First-principles data

[LDA] TaMo3Te8 (P-6m2, no. 187): V/N = 25 A^3/atom
[HSE06@PBE] 6H-zinc(II) sulfide, +1.6% (0001) biaxial strain: calculated minimum direct band gap = 3.238 eV; vs observed: unstrained ZnS (6H, P63mc): band gap 3.84 eV
[PBE] ε-cobalt monosilicide, +1% (001) biaxial strain: V/N = 11 A^3/atom
[PBEsol] FeB-type TiSi (Pnma), +3% uniaxial strain along [010]: density of states N(E) averaged over approximately EF ± 0.2 eV = 0.296 states/eV per atom, energy relative to the unstrained structure = 8.525 meV per atom, uniaxial stress σ (positive in tension) = 6.229 GPa